Relaxed structures from a DFT study of Cd on Si's site at the 90° Shockley partial in Si (Fd-3m)

They can include metastable forms and reference structures, such as a clean host or a free molecule. Learned potentials proposed many of the starting structures, and made any amorphous part.

The defect in the dipole's cell (CdSi575, charge -1, net moment 1 μB), relaxed in r2SCAN:
576
Lattice="18.8433 -18.9121 -0.0004 21.0148 18.9121 -0.0003 0 0 15.3992" pbc="T T T"
Si 16.452 -12.992 0.046
Si 23.082 -12.994 0.044
Si 18.667 -12.205 0.039
Si 25.255 -12.161 0.037
Si 11.928 -9.847 0.031
Si 14.168 -9.046 -0.002
Si 7.474 -6.653 0.049
Si 9.705 -5.785 0.045
Si 32.945 6.667 0.047
Si 26.256 9.057 -0.001
Si 28.495 9.86 0.03
Si 15.161 12.166 0.024
Si 21.75 12.212 0.034
Si 17.331 13.009 0.032
Si 23.966 12.999 0.045
Si 21.005 -16.153 0.099
Si 16.546 -15.353 0.089
Si 9.695 -3.369 0.066
Si 31.762 -2.861 0.094
Si 5.063 -2.747 0.106
Si 35.347 2.755 0.095
Si 8.649 2.897 0.127
Si 30.711 3.402 0.077
Si 4.338 3.566 0.101
Si 30.707 5.811 0.052
Si 17.22 15.365 0.077
Si 23.866 15.359 0.088
Si 19.403 16.162 0.089
Si 37.921 -0.395 0.173
Si 2.477 0.402 0.188
Si 35.646 0.395 0.21
Si 4.736 -0.392 0.258
Si 9.094 0.619 0.531
Si 31.294 -0.595 0.579
Si 11.363 0.629 1.422
Si 29.033 -0.613 1.478
Si 15.748 -0.396 1.69
Si 24.641 0.407 1.735
Si 26.367 -5.929 1.848
Si 26.425 -3.591 1.815
Si 13.149 -3.472 1.823
Si 19.897 -3.543 1.831
Si 28.637 -2.903 1.798
Si 15.45 -2.741 1.818
Si 22.131 -2.738 1.825
Si 22.392 -0.387 1.776
Si 18.012 0.392 1.754
Si 18.29 2.74 1.813
Si 24.967 2.752 1.832
Si 11.778 2.91 1.783
Si 20.526 3.548 1.827
Si 27.267 3.493 1.843
Si 13.993 3.595 1.801
Si 14.055 5.934 1.841
Si 15.292 -9.839 1.928
Si 21.945 -9.847 1.918
Si 28.521 -9.799 1.866
Si 17.524 -9.056 1.917
Si 24.141 -9.04 1.908
Si 30.737 -6.789 1.862
Si 17.557 -6.693 1.876
Si 24.162 -6.697 1.869
Si 13.085 -5.852 1.878
Si 19.789 -5.902 1.869
Si 20.633 5.908 1.864
Si 27.335 5.871 1.889
Si 16.261 6.7 1.863
Si 22.867 6.699 1.875
Si 9.687 6.798 1.86
Si 16.281 9.044 1.901
Si 22.898 9.062 1.914
Si 11.905 9.807 1.866
Si 25.13 9.848 1.928
Si 18.475 9.856 1.911
Si 17.693 -16.144 2.017
Si 19.89 -15.352 2.016
Si 13.088 -13.017 1.977
Si 19.785 -12.996 1.969
Si 15.315 -12.21 1.964
Si 21.982 -12.201 1.963
Si 10.813 -9.021 1.958
Si 10.826 -6.617 1.959
Si 32.913 -5.974 1.952
Si 6.316 -5.883 1.978
Si 32.844 -3.639 2.006
Si 6.244 -3.512 2.016
Si 34.977 -2.755 2.021
Si 8.465 -2.647 2.027
Si 31.952 2.657 2.024
Si 5.44 2.769 2.035
Si 34.174 3.521 2.01
Si 7.569 3.66 2.04
Si 7.509 5.991 1.968
Si 29.592 6.642 1.965
Si 29.606 9.044 1.961
Si 18.435 12.212 1.95
Si 25.105 12.219 1.964
Si 20.634 13.004 1.964
Si 20.525 15.36 2.006
Si 22.724 16.152 2.018
Si 1.402 -0.4 2.103
Si 39.003 0.406 2.091
Si 34.607 -0.407 2.182
Si 5.811 0.422 2.204
Si 8.089 -0.31 2.389
Si 32.325 0.321 2.414
Si 12.377 -0.303 3.418
Si 28.041 0.314 3.468
Si 25.747 -0.396 3.618
Si 14.672 0.405 3.591
Si 29.646 -3.746 3.744
Si 25.422 -2.741 3.732
Si 12.025 -2.644 3.74
Si 19.077 -0.4 3.694
Si 21.328 0.409 3.705
Si 15 2.748 3.718
Si 17.225 3.533 3.741
Si 10.775 3.758 3.734
Si 18.638 -9.842 3.847
Si 25.227 -9.825 3.838
Si 14.168 -9.047 3.848
Si 20.852 -9.049 3.838
Si 27.423 -9.05 3.793
Si 14.197 -6.666 3.808
Si 20.884 -6.691 3.798
Si 27.425 -6.73 3.776
Si 29.644 -6.051 3.776
Si 16.451 -5.902 3.796
Si 23.098 -5.888 3.79
Si 16.551 -3.539 3.751
Si 23.2 -3.531 3.752
Si 18.812 -2.752 3.752
Si 28.397 2.659 3.754
Si 21.608 2.76 3.754
Si 23.869 3.55 3.762
Si 17.328 5.888 3.78
Si 23.97 5.913 3.801
Si 10.781 6.063 3.773
Si 13 6.739 3.771
Si 19.541 6.698 3.794
Si 26.223 6.682 3.817
Si 13.003 9.059 3.791
Si 19.571 9.057 3.83
Si 15.199 9.836 3.828
Si 21.787 9.849 3.844
Si 21.01 -16.151 3.947
Si 16.554 -15.35 3.935
Si 16.455 -12.989 3.894
Si 23.085 -12.992 3.893
Si 18.67 -12.202 3.888
Si 25.257 -12.158 3.886
Si 11.929 -9.846 3.881
Si 7.471 -6.647 3.9
Si 9.704 -5.783 3.896
Si 9.695 -3.368 3.916
Si 35.357 2.758 3.946
Si 30.73 3.384 3.915
Si 4.342 3.568 3.95
Si 30.716 5.802 3.896
Si 32.948 6.667 3.897
Si 26.253 9.062 3.853
Si 28.49 9.87 3.882
Si 15.166 12.172 3.872
Si 21.753 12.21 3.882
Si 17.34 13.004 3.884
Si 23.968 12.998 3.894
Si 17.237 15.357 3.935
Si 23.869 15.358 3.935
Si 19.415 16.162 3.941
Si 31.776 -2.887 3.959
Si 5.065 -2.747 3.953
Si 37.945 -0.392 4.029
Si 2.49 0.404 4.027
Si 8.649 2.897 3.978
Si 4.744 -0.391 4.102
Si 35.684 0.4 4.082
Si 31.331 -0.612 4.388
Si 9.091 0.619 4.382
Si 29.07 -0.616 5.314
Si 11.361 0.628 5.272
Si 15.744 -0.395 5.544
Si 28.65 -2.9 5.648
Si 22.421 -0.386 5.617
Si 18.006 0.394 5.612
Si 24.686 0.403 5.57
Si 11.777 2.909 5.633
Si 28.521 -9.798 5.715
Si 30.739 -6.786 5.711
Si 17.56 -6.69 5.725
Si 24.166 -6.693 5.719
Si 13.085 -5.85 5.728
Si 19.792 -5.9 5.718
Si 26.372 -5.924 5.697
Si 26.435 -3.585 5.662
Si 13.149 -3.471 5.673
Si 19.901 -3.541 5.68
Si 15.449 -2.74 5.67
Si 22.137 -2.735 5.674
Si 18.287 2.743 5.667
Si 24.978 2.751 5.678
Si 20.523 3.55 5.683
Si 27.279 3.483 5.689
Si 13.992 3.595 5.651
Si 14.054 5.933 5.692
Si 20.631 5.91 5.718
Si 27.341 5.866 5.735
Si 16.263 6.694 5.707
Si 22.864 6.701 5.731
Si 9.687 6.798 5.71
Si 16.286 9.035 5.741
Si 11.905 9.81 5.714
Si 13.092 -13.015 5.826
Si 19.79 -12.991 5.818
Si 15.319 -12.207 5.814
Si 21.986 -12.197 5.812
Si 15.295 -9.837 5.777
Si 21.949 -9.843 5.767
Si 17.526 -9.053 5.766
Si 10.814 -9.019 5.806
Si 24.144 -9.037 5.758
Si 10.826 -6.615 5.808
Si 32.92 -5.983 5.805
Si 6.315 -5.881 5.831
Si 7.509 5.992 5.818
Si 29.595 6.645 5.804
Si 29.607 9.046 5.804
Si 22.897 9.065 5.767
Si 25.128 9.85 5.782
Si 18.479 9.852 5.76
Si 18.442 12.207 5.801
Si 25.103 12.221 5.817
Si 20.64 13.001 5.812
Si 17.701 -16.139 5.865
Si 19.896 -15.347 5.864
Si 32.859 -3.65 5.87
Si 6.241 -3.51 5.868
Si 34.988 -2.757 5.872
Si 8.463 -2.646 5.877
Si 1.429 -0.398 5.944
Si 39.047 0.415 5.929
Si 31.961 2.656 5.872
Si 5.439 2.769 5.886
Si 34.182 3.524 5.86
Si 7.568 3.66 5.89
Si 20.535 15.356 5.856
Si 22.732 16.151 5.867
Si 34.626 -0.407 6.036
Si 5.803 0.422 6.057
Si 8.084 -0.31 6.241
Si 32.337 0.313 6.233
Si 12.374 -0.303 7.269
Si 28.078 0.309 7.326
Si 14.667 0.406 7.443
Si 19.092 -0.4 7.541
Si 25.776 -0.396 7.467
Si 27.424 -9.048 7.642
Si 20.887 -6.688 7.647
Si 27.429 -6.727 7.626
Si 29.648 -6.047 7.626
Si 16.454 -5.899 7.645
Si 23.101 -5.885 7.639
Si 29.659 -3.74 7.596
Si 16.554 -3.537 7.601
Si 23.207 -3.528 7.6
Si 18.816 -2.75 7.601
Si 25.43 -2.739 7.581
Si 12.024 -2.644 7.59
Si 21.351 0.407 7.551
Si 14.998 2.749 7.569
Si 28.412 2.66 7.603
Si 21.615 2.759 7.603
Si 17.221 3.539 7.595
Si 23.878 3.544 7.611
Si 10.774 3.757 7.584
Si 17.324 5.896 7.634
Si 23.974 5.908 7.65
Si 10.78 6.061 7.622
Si 12.998 6.741 7.621
Si 19.539 6.701 7.646
Si 13.001 9.061 7.642
Si 16.462 -12.982 7.743
Si 23.083 -12.992 7.744
Si 18.676 -12.197 7.737
Si 25.256 -12.158 7.736
Si 11.932 -9.841 7.729
Si 18.641 -9.838 7.696
Si 25.227 -9.824 7.687
Si 14.171 -9.042 7.697
Si 20.855 -9.046 7.687
Si 7.472 -6.65 7.75
Si 14.199 -6.663 7.657
Si 9.704 -5.783 7.745
Si 30.737 3.414 7.748
Si 30.718 5.818 7.735
Si 26.23 6.674 7.667
Si 32.954 6.674 7.746
Si 19.569 9.06 7.684
Si 26.256 9.057 7.702
Si 15.206 9.814 7.669
Si 21.784 9.852 7.697
Si 28.493 9.864 7.731
Si 15.18 12.139 7.708
Si 21.75 12.213 7.736
Si 17.344 12.998 7.731
Si 23.966 13.001 7.747
Si 21.006 -16.151 7.8
Si 16.563 -15.341 7.783
Si 9.694 -3.368 7.766
Si 31.792 -2.885 7.812
Si 5.063 -2.746 7.807
Si 35.371 2.766 7.792
Si 8.648 2.897 7.827
Si 4.339 3.567 7.8
Si 17.244 15.351 7.786
Si 23.866 15.36 7.789
Si 19.422 16.159 7.786
Si 37.991 -0.39 7.852
Si 2.477 0.403 7.89
Si 35.76 0.416 7.894
Si 4.735 -0.39 7.959
Si 31.379 -0.602 8.231
Si 9.089 0.619 8.232
Si 11.359 0.629 9.123
Si 29.123 -0.624 9.176
Si 15.747 -0.395 9.391
Si 24.714 0.396 9.425
Si 26.371 -5.926 9.546
Si 26.441 -3.587 9.51
Si 13.149 -3.471 9.523
Si 19.908 -3.538 9.529
Si 28.656 -2.903 9.503
Si 15.45 -2.74 9.519
Si 22.145 -2.734 9.523
Si 22.44 -0.386 9.469
Si 18.01 0.395 9.456
Si 18.289 2.744 9.515
Si 24.988 2.746 9.528
Si 11.776 2.91 9.483
Si 20.526 3.55 9.529
Si 27.29 3.473 9.542
Si 13.991 3.597 9.502
Si 14.053 5.936 9.542
Si 15.303 -9.824 9.627
Si 21.947 -9.845 9.617
Si 28.519 -9.8 9.565
Si 17.533 -9.045 9.616
Si 24.142 -9.039 9.608
Si 30.734 -6.78 9.567
Si 17.565 -6.684 9.575
Si 24.166 -6.695 9.567
Si 32.934 -6.021 9.63
Si 13.085 -5.851 9.578
Si 19.797 -5.896 9.568
Si 20.632 5.909 9.566
Si 27.346 5.858 9.586
Si 16.259 6.704 9.564
Si 22.866 6.7 9.578
Si 9.686 6.797 9.559
Si 16.28 9.047 9.603
Si 22.898 9.063 9.616
Si 11.9 9.815 9.565
Si 25.129 9.849 9.63
Si 18.475 9.856 9.614
Si 17.691 -16.142 9.719
Si 19.889 -15.351 9.716
Si 13.11 -12.991 9.675
Si 19.785 -12.994 9.669
Si 15.332 -12.19 9.662
Si 21.982 -12.2 9.662
Si 10.815 -9.02 9.656
Si 10.827 -6.616 9.658
Si 6.316 -5.883 9.681
Si 32.874 -3.71 9.695
Si 6.241 -3.511 9.719
Si 34.98 -2.756 9.707
Si 8.463 -2.647 9.728
Si 31.994 2.707 9.674
Si 5.437 2.768 9.736
Si 34.2 3.559 9.702
Si 7.566 3.659 9.74
Si 7.507 5.99 9.667
Si 29.6 6.638 9.656
Si 29.61 9.04 9.655
Si 18.435 12.211 9.657
Si 25.104 12.22 9.666
Si 20.634 13.006 9.666
Si 20.527 15.362 9.712
Si 22.725 16.153 9.722
Si 1.403 -0.398 9.81
Si 34.703 -0.389 9.813
Si 39.007 0.408 9.804
Si 5.803 0.422 9.908
Si 32.505 0.415 9.949
Si 8.084 -0.31 10.091
Si 12.375 -0.303 11.118
Si 28.15 0.289 11.218
Si 25.818 -0.409 11.322
Si 14.67 0.406 11.29
Si 16.554 -3.537 11.449
Si 23.213 -3.53 11.45
Si 18.817 -2.75 11.449
Si 25.44 -2.747 11.433
Si 12.025 -2.644 11.44
Si 19.089 -0.399 11.386
Si 21.347 0.407 11.39
Si 14.999 2.749 11.418
Si 21.615 2.759 11.45
Si 17.222 3.538 11.443
Si 10.773 3.759 11.434
Si 18.639 -9.841 11.546
Si 25.218 -9.836 11.538
Si 27.412 -9.063 11.492
Si 14.172 -9.042 11.547
Si 20.854 -9.049 11.537
Si 14.2 -6.663 11.507
Si 20.888 -6.69 11.497
Si 27.411 -6.749 11.475
Si 29.618 -6.054 11.48
Si 16.455 -5.899 11.495
Si 23.102 -5.887 11.489
Si 29.643 -3.754 11.455
Si 28.432 2.648 11.454
Si 23.879 3.544 11.455
Si 17.325 5.894 11.483
Si 23.975 5.909 11.497
Si 10.78 6.064 11.473
Si 12.998 6.743 11.471
Si 19.54 6.7 11.495
Si 26.23 6.676 11.511
Si 13 9.063 11.491
Si 19.569 9.059 11.534
Si 26.256 9.057 11.55
Si 15.197 9.838 11.534
Si 21.785 9.852 11.545
Si 16.548 -15.349 11.637
Si 16.455 -12.987 11.595
Si 23.079 -12.997 11.594
Si 18.67 -12.202 11.589
Si 25.25 -12.166 11.586
Si 11.932 -9.841 11.579
Si 7.473 -6.652 11.6
Si 9.705 -5.785 11.595
Si 9.694 -3.369 11.616
Si 31.778 -2.956 11.574
Si 35.348 2.764 11.646
Si 30.756 3.387 11.592
Si 30.728 5.801 11.585
Si 32.955 6.676 11.593
Si 28.494 9.862 11.581
Si 15.161 12.171 11.581
Si 21.75 12.212 11.585
Si 17.332 13.011 11.585
Si 23.965 13 11.596
Si 17.225 15.367 11.634
Si 23.866 15.36 11.639
Si 19.406 16.166 11.644
Si 21.002 -16.154 11.65
Si 5.063 -2.747 11.657
Si 37.924 -0.389 11.739
Si 2.477 0.401 11.74
Si 8.648 2.897 11.677
Si 4.336 3.564 11.651
Si 4.736 -0.392 11.809
Si 35.657 0.404 11.785
Cd 31.314 -0.507 11.961
Si 9.09 0.619 12.082
Si 11.361 0.629 12.972
Si 29.015 -0.609 13.201
Si 15.747 -0.395 13.24
Si 22.429 -0.387 13.306
Si 18.011 0.394 13.303
Si 24.698 0.397 13.253
Si 11.777 2.91 13.332
Si 28.518 -9.799 13.415
Si 30.73 -6.784 13.408
Si 17.562 -6.689 13.424
Si 24.157 -6.704 13.42
Si 13.085 -5.851 13.427
Si 19.795 -5.9 13.417
Si 26.359 -5.94 13.398
Si 26.43 -3.607 13.369
Si 13.15 -3.471 13.372
Si 19.905 -3.541 13.377
Si 28.631 -2.9 13.361
Si 15.451 -2.74 13.368
Si 22.142 -2.736 13.369
Si 18.289 2.743 13.364
Si 24.986 2.745 13.372
Si 20.526 3.549 13.377
Si 27.287 3.481 13.377
Si 13.992 3.596 13.351
Si 14.053 5.935 13.39
Si 20.633 5.909 13.415
Si 27.344 5.862 13.431
Si 16.26 6.702 13.413
Si 22.866 6.699 13.426
Si 9.685 6.798 13.41
Si 11.901 9.812 13.414
Si 13.093 -13.004 13.524
Si 19.783 -12.997 13.52
Si 15.32 -12.202 13.515
Si 21.98 -12.203 13.513
Si 21.943 -9.85 13.468
Si 15.297 -9.833 13.477
Si 17.528 -9.052 13.466
Si 10.815 -9.021 13.506
Si 24.137 -9.046 13.458
Si 10.827 -6.617 13.508
Si 32.906 -5.97 13.512
Si 6.316 -5.884 13.53
Si 32.819 -3.638 13.535
Si 7.507 5.99 13.517
Si 29.602 6.632 13.501
Si 16.28 9.046 13.452
Si 29.611 9.036 13.505
Si 22.898 9.063 13.465
Si 25.13 9.848 13.478
Si 18.474 9.858 13.462
Si 18.433 12.214 13.503
Si 25.104 12.219 13.515
Si 20.633 13.004 13.514
Si 17.688 -16.143 13.57
Si 19.886 -15.352 13.567
Si 6.242 -3.512 13.568
Si 34.949 -2.747 13.563
Si 8.464 -2.647 13.577
Si 31.952 2.707 13.591
Si 5.437 2.768 13.586
Si 34.18 3.538 13.563
Si 7.566 3.659 13.59
Si 20.525 15.361 13.559
Si 22.724 16.152 13.571
Si 1.403 -0.4 13.657
Si 34.526 -0.404 13.714
Si 39.008 0.409 13.651
Si 5.804 0.421 13.758
Si 8.085 -0.31 13.941
Si 32.287 0.441 14.1
Si 12.377 -0.304 14.967
Si 27.953 0.33 15.07
Si 14.671 0.406 15.139
Si 19.089 -0.401 15.234
Si 25.697 -0.401 15.198
Si 21.346 0.406 15.238
Si 27.421 -9.051 15.343
Si 20.881 -6.694 15.348
Si 27.423 -6.732 15.326
Si 29.643 -6.054 15.329
Si 16.453 -5.901 15.344
Si 23.093 -5.892 15.34
Si 29.641 -3.751 15.297
Si 16.554 -3.539 15.299
Si 23.196 -3.536 15.303
Si 18.816 -2.752 15.298
Si 25.416 -2.752 15.281
Si 12.025 -2.645 15.289
Si 15 2.749 15.267
Si 28.382 2.667 15.314
Si 21.615 2.758 15.298
Si 17.223 3.537 15.292
Si 23.878 3.545 15.302
Si 10.775 3.758 15.284
Si 17.326 5.894 15.332
Si 23.975 5.909 15.345
Si 10.78 6.062 15.322
Si 12.999 6.74 15.32
Si 19.54 6.7 15.343
Si 13 9.06 15.339
Si 18.636 -9.844 15.397
Si 25.225 -9.827 15.388
Si 20.85 -9.052 15.388
Si 14.198 -6.666 15.357
Si 26.229 6.676 15.36
Si 19.569 9.059 15.381
Si 15.198 9.833 15.382
Si 21.785 9.852 15.394
